Simulation summary

Compound & Case & Theory & Remark & Molecular ΔE$_{ads}$ (negative for binding) [eV] \\
\hline
amorphous HfO2 with 6.7 OH per nm² & trichloro(cyclopentadienyl)hafnium adsorbed on a full inhibitor layer of acetylacetone (enol) (bound by Hacac + OH* → C5H7O2* + H2O; 3.3 per nm²), 1.19 nm² cell & r2SCAN+rVV10 & not checked against measurements; one patch of a glass that a learned potential made & -0.58 \\
pristine Cu(111) & bis(acetylacetonato)dicarbonylruthenium adsorbed on a full inhibitor layer of aniline (bound by aniline → C6H6N* + ½ H2; 5.4 per nm²), less one molecule per cell,, 1.48 nm² surface unit cell & r2SCAN+rVV10 & not checked against measurements & -0.56 \\